| Crystal | Case | Method | Al–O separation for the bond created by the reaction [Å] | MBO of the Al–O bond that forms in the reaction |
|---|---|---|---|---|
| the transition state of the gas-phase ligand exchange Rh(acac)(cod) + Al(CH3)2Cl → Rh(cod)Cl + Al(acac)(CH3)2 | singlet path, step 2 of 2; acac: acetylacetonate, cod: 1,5-cyclooctadiene | ωB97X-D3(BJ) | 1.87 | 0.70 |